Computed values

We ran LC-ωPBE-D3(BJ)/SMD//B3LYP-D4 on Si-H scission by H2O (aq., SiH(GeH3)(OH)-H cluster for SiGe) (3 additional explicit water molecules, pure water, associative mechanism) (remark: this method missed its lab check) and found that its reactant-complex free energy at 25 °C, referenced to the free reactants is 15.1 kJ/mol, its free energy of TS1 with respect to the isolated reactants at 25 °C (Si–O formation with 2 H transfers) is 92.8 kJ/mol, its ΔG(separated reactants → intermediate adduct) at 25 °C is 91.7 kJ/mol, its free energy of the Si–H cleavage/H-transfer transition state TS2 at 25 °C relative to the reactants at infinite separation is 109.2 kJ/mol and its ΔG of the product complex vs. separated reactants (25 °C) is -65.8 kJ/mol.

When the aqueous cleavage of the Si-O bond of Si(OH)3-OB(OH)3⁻ (a cluster model of borosilicate glass) by water (helped by NH3) (3 further explicit waters, etchant at 1 mol/L, associative path) is calculated with PBE0-D3(BJ)/SMD//B3LYP-D4 (remark: this method missed its lab check), the reactant-complex free energy at 25 °C, referenced to the free reactants is 20.5 kJ/mol, the activation free energy ΔG‡ from the isolated reactants to TS1 at 25 °C (H transfer with formation of the Si-O bond) is 64.3 kJ/mol, the Gibbs free energy of the first intermediate (adduct) relative to the separated reactants at 25 °C is 61.5 kJ/mol, the G_rel of intermediate 2 (adduct, 25 °C, reference: reactants at infinite separation) is 46.8 kJ/mol, the Gibbs free energy of TS3 (Si-O bond cleavage) relative to the separated reactants at 25 °C is 54.7 kJ/mol and the ΔG of the product complex vs. separated reactants (25 °C) is 10.9 kJ/mol.

When B-O bond breaking by aqueous HF etchant in a B(OH)2-OSi(OH)3 cluster model of BSG (borosilicate glass) (associative pathway, 2 additional explicit waters, etchant concentration 1 mol/L) is calculated with PBE0-D3(BJ)/SMD//B3LYP-D4 (remark: this method missed its lab check), the reactant-complex free energy at 25 °C, referenced to the free reactants is 14.6 kJ/mol, the activation free energy ΔG‡ from the isolated reactants to TS1 at 25 °C (H transfer with formation of the B-F bond) is 57.6 kJ/mol, the Gibbs free energy of the first intermediate (adduct) relative to the separated reactants at 25 °C is 24.5 kJ/mol, the G_rel of intermediate 2 (adduct, 25 °C, reference: reactants at infinite separation) is 34.8 kJ/mol, the Gibbs free energy of TS3 (B-O bond cleavage) relative to the separated reactants at 25 °C is 46.6 kJ/mol and the ΔG of the product complex vs. separated reactants (25 °C) is 9.9 kJ/mol.

We ran ωB97M-V/SMD//B3LYP-D4 on the aqueous oxidation of the Si-Si bond of SiH3-SiH3 (a cluster model of silicon) by Cl2 (3 further explicit waters, etchant at 1 mol/L, one-step oxidation) (remark: this method missed its lab check) and found that its reactant-complex free energy at 25 °C, referenced to the free reactants is 28.4 kJ/mol, its Gibbs energy of the transition state relative to the separated reactants (Si-O forms, Si-Cl forms, Si-Si breaks, Cl-Cl breaks and 2 H transfers, 25 °C) is 98.9 kJ/mol and its ΔG of the product complex vs. separated reactants (25 °C) is -360.6 kJ/mol.

When the cleavage by aqueous H3PO4 of the Hf–N bond in a HfF3-NHHf(OH)3 cluster modeling the oxidized surface of hafnium nitride (3 added explicit waters, c(etchant) = 1 mol/L, via initial addition of the new group to the metal) is calculated with r2SCAN-D4/SMD//B3LYP-D4 (remark: this method missed its lab check; includes the metal's uptake of water; the metal may hold too few waters; forms with a further bridge, which can be much lower, were left out), the reactant-complex free energy at 25 °C, referenced to the free reactants is -180.9 kJ/mol, the free energy of the Hf–O bond-forming transition state TS1 relative to the isolated reactants at 25 °C is -164.8 kJ/mol, the free energy at 25 °C of the intermediate with the bond unbroken and a new non-aqua ligand on the metal centre, relative to the isolated reactants is -230.5 kJ/mol, the ΔG_TS2 relative to the free reactants (Hf-N breaking, T = 25 °C) is -169.7 kJ/mol and the ΔG of the product complex vs. separated reactants (25 °C) is -279.7 kJ/mol.

We ran ωB97M-V/C-PCM//B3LYP-D4 on Si–O bond cleavage in Si(OH)3-OSi(OH)2F (a cluster model of SiO2) by HF together with H3O⁺ in aqueous solution (explicit solvation by 3 extra waters, 1 molar etchant in preassociated form, associative channel) (remark: this method missed its lab check) and found that its reactant-complex free energy at 25 °C, referenced to the free reactants is 37.2 kJ/mol, its free energy of TS1 with respect to the isolated reactants at 25 °C (Si–F formation with 2 H transfers) is 65.0 kJ/mol, its Gibbs free energy of the first intermediate (adduct) relative to the separated reactants at 25 °C is 28.0 kJ/mol, its G_rel of intermediate 2 (adduct, 25 °C, reference: reactants at infinite separation) is 46.8 kJ/mol and its ΔG of the product complex vs. separated reactants (25 °C) is 21.4 kJ/mol.

We ran ωB97M-V/C-PCM//B3LYP-D4 on B–N bond breaking in the BN model cluster B(NH2)2–NHB(NH2)2 by HF in water (associative pathway, 3 additional explicit waters, etchant concentration 1 mol/L) (remark: this method missed its lab check) and found that its reactant-complex free energy at 25 °C, referenced to the free reactants is 22.5 kJ/mol, its free energy of the B–F bond-forming transition state TS1 relative to the isolated reactants at 25 °C is 47.7 kJ/mol, its Gibbs free energy of the first intermediate (adduct) relative to the separated reactants at 25 °C is -9.7 kJ/mol, its G_rel of intermediate 2 (adduct, 25 °C, reference: reactants at infinite separation) is 40.5 kJ/mol, its ΔG(separated reactants → adduct IM3) at 25 °C is 14.9 kJ/mol and its Gibbs free energy of the fourth transition state (B-N bond cleavage) relative to the separated reactants at 25 °C is 35.3 kJ/mol.

We ran PBE0-D3(BJ)/SMD//B3LYP-D4 on the Ge(SiH3)2(OH)-H + HO2⁻ reaction (Ge-H oxidation in water, cluster model of SiGe) (3 additional explicit water molecules, 1 M etchant, single-step oxidation) (remark: this method missed its lab check) and found that its reactant-complex free energy at 25 °C, referenced to the free reactants is 19.5 kJ/mol, its GTS − G_reactants (separated reactants) for forming Ge-O and H-O, breaking Ge-H and O-O and transferring H, at 25 °C is 96.8 kJ/mol and its ΔG of the product complex vs. separated reactants (25 °C) is -358.0 kJ/mol.

When the aqueous oxidation of the Si-Si bond of SiH2-SiH2 in the ring SiH2(SiH2)5 (a cluster model of amorphous silicon) by H2O2 (stepwise oxidation mechanism, 3 additional explicit waters, etchant concentration 1 mol/L) is calculated with LC-ωPBE-D3(BJ)/SMD//B3LYP-D4 (remark: this method missed its lab check), the reactant-complex free energy at 25 °C, referenced to the free reactants is 29.8 kJ/mol, the ΔG(separated reactants → intermediate adduct) at 25 °C is 112.4 kJ/mol, the free energy of the second transition state (Si–O bond forming, Si–Si and O–O bonds breaking, hydrogen transfer) with respect to the isolated reactants at 25 °C is 150.3 kJ/mol and the ΔG of the product complex vs. separated reactants (25 °C) is -442.5 kJ/mol.

We ran PBE0-D3(BJ)/SMD//B3LYP-D4 on the aqueous cleavage of the Si-Si bond of SiF3-Si(SiH3)(GeH3)2 (a cluster model of SiGe) by water (3 further explicit waters, in pure water, associative path) (remark: this method missed its lab check) and found that its reactant-complex free energy at 25 °C, referenced to the free reactants is 28.7 kJ/mol, its activation free energy ΔG‡ from the isolated reactants to TS1 at 25 °C (H transfer with formation of the Si-O bond) is 60.0 kJ/mol, its ΔG(separated reactants → intermediate adduct) at 25 °C is 8.2 kJ/mol, its ΔG(TS2) vs. separated reactants (Si–Si cleavage, 2 H transfers, 25 °C) is 71.3 kJ/mol and its ΔG of the product complex vs. separated reactants (25 °C) is -63.4 kJ/mol.

We ran ωB97M-V/C-PCM//B3LYP-D4 on the combined attack of H3PO4(aq) and H3O⁺(aq) that cleaves the Si–N bond in silicon nitride modeled as the cluster SiF3-N(SiH3)2 (explicit solvation by 3 extra waters, 1 molar etchant in preassociated form, associative channel) (remark: this method missed its lab check) and found that its reactant-complex free energy at 25 °C, referenced to the free reactants is 45.1 kJ/mol, its free energy of the Si–O bond-forming transition state TS1 relative to the isolated reactants at 25 °C is 54.0 kJ/mol, its Gibbs free energy of the first intermediate (adduct) relative to the separated reactants at 25 °C is 52.0 kJ/mol, its G_rel of the 2nd TS (H transfer, 25 °C, reference: reactants at infinite separation) is 53.2 kJ/mol, its G_rel of intermediate 2 (adduct, 25 °C, reference: reactants at infinite separation) is 36.6 kJ/mol and its Gibbs free energy of TS3 (Si-N bond cleavage) relative to the separated reactants at 25 °C is 50.8 kJ/mol.

When Si–N bond cleavage in the silicon nitride cluster model Si(NHSiH3)(NH2)2-NHSiH3 by two HF molecules in aqueous solution (explicit solvation by 3 extra waters, 1 molar etchant in preassociated form, associative channel) is calculated with ωB97M-V/C-PCM//B3LYP-D4 (remark: this method missed its lab check), the reactant-complex free energy at 25 °C, referenced to the free reactants is -6.3 kJ/mol, the activation free energy ΔG‡ from the isolated reactants to TS1 at 25 °C (H transfer with formation of the Si-F bond) is 14.1 kJ/mol, the Gibbs free energy of the first intermediate (adduct) relative to the separated reactants at 25 °C is -39.1 kJ/mol, the Gibbs energy ΔG at 25 °C of transition state 2 (2 hydrogen transfers) referenced to infinitely separated reactants is -36.0 kJ/mol, the G_rel of intermediate 2 (adduct, 25 °C, reference: reactants at infinite separation) is -69.3 kJ/mol and the Gibbs energy of the third activated complex (Si-F bond forming) minus the summed Gibbs energies of the individual reactants at 25 °C is -29.5 kJ/mol.

When Si(OH)F2–OSiH3 + H2O (aqueous Si–O cleavage, SiO2 cluster model) (1 additional explicit water molecule(s), neat water, associative pathway) is calculated with PBE0-D3(BJ)/SMD//B3LYP-D4 (remark: this method missed its lab check), the reactant-complex free energy at 25 °C, referenced to the free reactants is 6.0 kJ/mol, the free energy of the Si–O bond-forming transition state TS1 relative to the isolated reactants at 25 °C is 30.3 kJ/mol, the Gibbs free energy of the first intermediate (adduct) relative to the separated reactants at 25 °C is 28.7 kJ/mol, the G_rel of the 2nd TS (H transfer, 25 °C, reference: reactants at infinite separation) is 66.8 kJ/mol, the G_rel of intermediate 2 (adduct, 25 °C, reference: reactants at infinite separation) is 56.7 kJ/mol and the ΔG(separated reactants → adduct IM3) at 25 °C is 43.7 kJ/mol.

When the Si-Si ring-bond scission of SiH2-SiH2 in cyclic SiH2(SiH2)5 by F⁻ in water (a-Si cluster model) (associative pathway, 3 additional explicit waters, etchant concentration 1 mol/L) is calculated with ωB97M-V/C-PCM//B3LYP-D4 (remark: this method missed its lab check), the reactant-complex free energy at 25 °C, referenced to the free reactants is 39.4 kJ/mol, the free energy of the Si–F bond-forming transition state TS1 relative to the isolated reactants at 25 °C is 53.4 kJ/mol, the Gibbs free energy of the first intermediate (adduct) relative to the separated reactants at 25 °C is 48.6 kJ/mol, the G(INT2) − G(separated reactants) at 25 °C (bond broken, new group on the center) is 73.8 kJ/mol, the G(Int3) − G(separated reactants) at 25 °C (Int3: bond cleaved, new group on the centre) is 73.1 kJ/mol and the ΔG(isolated reactants → H-transfer TS4) at 25 °C is 85.1 kJ/mol.

We ran ωB97M-V/C-PCM//B3LYP-D4 on the breaking of the Sn-O bond in a cluster model of SnO2, Sn(OH)3-OSn(OH)3, on reaction with HF in the aqueous phase (6 added explicit waters, c(etchant) = 1 mol/L, via initial addition of the new group to the metal) (remark: this method missed its lab check; includes the metal's uptake of water; the metal may hold too few waters; forms with a further bridge, which can be much lower, were left out) and found that its reactant-complex free energy at 25 °C, referenced to the free reactants is -124.0 kJ/mol, its free energy of TS1 with respect to the isolated reactants at 25 °C (Sn–F formation with 2 H transfers) is -84.3 kJ/mol, its free-energy difference at 25 °C (first intermediate, with the bond intact and a non-water entering group attached to the metal, minus separated reactants) is -155.6 kJ/mol, its free energy of intermediate 2, with the bond unbroken and a new non-aqua ligand on the metal centre, relative to the isolated reactants at 25 °C is -96.0 kJ/mol and its ΔG of the product complex vs. separated reactants (25 °C) is -126.5 kJ/mol.

We ran LC-ωPBE-D3(BJ)/SMD//B3LYP-D4 on the Al–N bond-breaking step in the wet etching of AlN (modeled by the Al(OH)2(H2O)-NHAl(OH)2(H2O) cluster) by CH3COOH(aq) (3 added explicit waters, c(etchant) = 1 mol/L, via initial addition of the new group to the metal) (remark: this method missed its lab check; includes the metal's uptake of water; the metal may hold too few waters; forms with a further bridge, which can be much lower, were left out) and found that its reactant-complex free energy at 25 °C, referenced to the free reactants is -15.9 kJ/mol, its activation free energy ΔG‡ from the isolated reactants to TS1 at 25 °C (H transfer with formation of the Al-O bond) is -0.6 kJ/mol, its free energy at 25 °C of the intermediate with the bond unbroken and a new non-aqua ligand on the metal centre, relative to the isolated reactants is -25.9 kJ/mol and its ΔG of the product complex vs. separated reactants (25 °C) is -67.7 kJ/mol.

We ran r2SCAN-D4/SMD//B3LYP-D4 on the aqueous oxidation of the Si-H bond of SiH-H on an edge of a ten-atom cage cut from silicon and capped with H, as on a (100) face (a cluster model of silicon) by H2O2 with NH3 (3 further explicit waters, etchant at 1 mol/L, its parts already together, multistep oxidation) (remark: this method missed its lab check) and found that its reactant-complex free energy at 25 °C, referenced to the free reactants is 31.2 kJ/mol, its free energy of the Si–O bond-forming transition state TS1 relative to the isolated reactants at 25 °C is 60.5 kJ/mol, its ΔG(separated reactants → intermediate adduct) at 25 °C is 42.8 kJ/mol, its ΔG(TS2) vs. separated reactants (O–H formation, Si–H and O–O scission, H transfer, 25 °C) is 59.7 kJ/mol and its ΔG of the product complex vs. separated reactants (25 °C) is -391.4 kJ/mol.

When the aqueous cleavage of the Si-O bond of Si(CH2Cl)(CH3)2-OSiH3 (a cluster model of a silylated oxide or low-k film) by water (helped by H3PO4) (3 further explicit waters, etchant at 1 mol/L, direct path with no adduct) is calculated with ωB97M-V/C-PCM//B3LYP-D4 (remark: this method missed its lab check), the reactant-complex free energy at 25 °C, referenced to the free reactants is 30.0 kJ/mol, the activation free energy with respect to the isolated reactants at 25 °C (Si–O scission with new Si–O bond formation and 4 H transfers) is 118.5 kJ/mol and the ΔG of the product complex vs. separated reactants (25 °C) is 39.8 kJ/mol.

We ran r2SCAN-D4/SMD//B3LYP-D4 on scission of the Zn-O bond of Zn(OH)(H2O)2-OIn(OH)2(H2O) by oxalic acid in aqueous medium, with Zn(OH)(H2O)2-OIn(OH)2(H2O) a cluster model of an oxide of In, Ga, Zn or Sn such as IGZO or ITO (3 added explicit waters, c(etchant) = 1 mol/L, via initial addition of the new group to the metal) (remark: this method missed its lab check; includes the metal's uptake of water; the metal may hold too few waters; forms with a further bridge, which can be much lower, were left out) and found that its reactant-complex free energy at 25 °C, referenced to the free reactants is -89.9 kJ/mol, its free energy of the Zn–O bond-forming transition state TS1 relative to the isolated reactants at 25 °C is -87.1 kJ/mol, its free-energy difference at 25 °C (first intermediate, with the bond intact and a non-water entering group attached to the metal, minus separated reactants) is -103.0 kJ/mol, its Gibbs energy at 25 °C of the second transition state, where the zinc–oxygen bond forms, referenced to infinitely separated reactants is -94.7 kJ/mol, its free energy of intermediate 2, with the bond unbroken and a new non-aqua ligand on the metal centre, relative to the isolated reactants at 25 °C is -119.0 kJ/mol and its Gibbs free energy of TS3 (Zn-O bond cleavage) relative to the separated reactants at 25 °C is -88.6 kJ/mol.

When Si–N bond cleavage in the silicon nitride cluster model Si(NH2)F2-N(SiH3)2 by two HF molecules in aqueous solution (explicit solvation by 3 extra waters, 1 molar etchant in preassociated form, associative channel) is calculated with ωB97M-V/SMD//B3LYP-D4 (remark: this method missed its lab check), the reactant-complex free energy at 25 °C, referenced to the free reactants is 37.6 kJ/mol, the Gibbs free energy of the first intermediate (adduct) relative to the separated reactants at 25 °C is -32.5 kJ/mol, the Gibbs free energy of TS2 (Si–F bond formation with H transfer) relative to the separated reactants at 25 °C is -26.9 kJ/mol, the G_rel of intermediate 2 (adduct, 25 °C, reference: reactants at infinite separation) is -57.4 kJ/mol, the ΔG(TS3, 2 H transfers) vs. separated reactants at 25 °C is -46.9 kJ/mol and the ΔG(separated reactants → adduct IM3) at 25 °C is -101.4 kJ/mol.

When the aqueous cleavage of the Si-O bond of Si(OH)2F-OSi(OH)3 (a cluster model of SiO2) by H3PO4 (4 further explicit waters, etchant at 1 mol/L, associative path) is calculated with ωB97M-V/C-PCM//B3LYP-D4 (remark: this method missed its lab check), the reactant-complex free energy at 25 °C, referenced to the free reactants is 20.7 kJ/mol, the activation free energy ΔG‡ from the isolated reactants to TS1 at 25 °C (H transfer with formation of the Si-O bond) is 28.5 kJ/mol, the Gibbs free energy of the first intermediate (adduct) relative to the separated reactants at 25 °C is 20.9 kJ/mol, the G_rel of the 2nd TS (H transfer, 25 °C, reference: reactants at infinite separation) is 67.0 kJ/mol, the G_rel of intermediate 2 (adduct, 25 °C, reference: reactants at infinite separation) is 67.3 kJ/mol and the Gibbs free energy of TS3 (Si-O bond cleavage) relative to the separated reactants at 25 °C is 67.4 kJ/mol.

When Si cluster model Si(SiH3)3-H undergoing Si-H oxidation by aqueous HO2⁻ (stepwise oxidation mechanism, 2 additional explicit waters, etchant concentration 1 mol/L) is calculated with ωB97M-V/C-PCM//B3LYP-D4 (remark: this method missed its lab check), the reactant-complex free energy at 25 °C, referenced to the free reactants is 28.5 kJ/mol, the free energy of the Si–O bond-forming transition state TS1 relative to the isolated reactants at 25 °C is 27.6 kJ/mol, the ΔG(separated reactants → intermediate adduct) at 25 °C is 19.0 kJ/mol and the ΔG of the product complex vs. separated reactants (25 °C) is -408.2 kJ/mol.

When the aqueous cleavage of the Si-Si bond of SiF-Si at a corner of a ten-atom cage cut from silicon and capped with H, as on a (111) face (a cluster model of silicon) by F⁻ with NH4⁺ (explicit solvation by 3 extra waters, 1 molar etchant in preassociated form, associative channel) is calculated with r2SCAN-D4/SMD//B3LYP-D4 (remark: this method missed its lab check), the reactant-complex free energy at 25 °C, referenced to the free reactants is 30.2 kJ/mol, the free energy of the Si–F bond-forming transition state TS1 relative to the isolated reactants at 25 °C is 35.9 kJ/mol, the Gibbs free energy of the first intermediate (adduct) relative to the separated reactants at 25 °C is 27.6 kJ/mol, the Gibbs energy of the second transition state relative to the separated reactants (Si-O forms and Si-Si breaks, 25 °C) is 84.5 kJ/mol, the G(INT2) − G(separated reactants) at 25 °C (bond broken, new group on the center) is 76.4 kJ/mol and the TS3 free energy referenced to the free reactants (H transfer, 25 °C) is 68.5 kJ/mol.

When the reaction in which Br2 oxidises the Ge–Ge bond of the germanium model fragment GeH2(GeH3)-GeH3 in an aqueous medium (3 additional explicit water molecules, 1 M etchant, single-step oxidation) is calculated with LC-ωPBE-D3(BJ)/SMD//B3LYP-D4 (remark: this method missed its lab check), the reactant-complex free energy at 25 °C, referenced to the free reactants is 54.4 kJ/mol, the GTS − G_reactants (separated reactants) for making 2 Ge-Br bonds and breaking Ge-Ge and Br-Br, at 25 °C is 118.2 kJ/mol and the ΔG of the product complex vs. separated reactants (25 °C) is -199.5 kJ/mol.